DFT results

At the DD-r²SCANH level, a neutral Ni-on-V antisite in NiV2F12 (space group P-1) (45-atom cell) shows a calculated gap between filled and empty levels of 1.855 eV, a net spin moment of the cell of 7 μB and a largest spin moment on one atom of 2.426 μB.
According to SevenNet-l3i5 (machine-learned potential), neutral antisite Bi on the Te sublattice (BiTe) (site 5 of 10) in Ge2Bi2Te5 (space group P1) (36-atom supercell, referenced to the pure elements) has a formation energy of 0.7 eV.
According to DFT-r2SCAN, a film, in (001) orientation, of Co2PtNi2 (~8 Å thick ({110} of the parent tetragonal lattice), outermost Co replaced by Mn) has a density of states within about 0.2 eV of the Fermi level of 0.748 states/eV per atom, a spin polarisation near the Fermi level of -61.15 % and a largest spin moment on one atom of 4.192 μB.
According to DFT-PBEsol, the (100) facet of AlB2P2As (space group I-4m2) (6.9-Å-thick slab) has a surface energy of 1.2 J/m².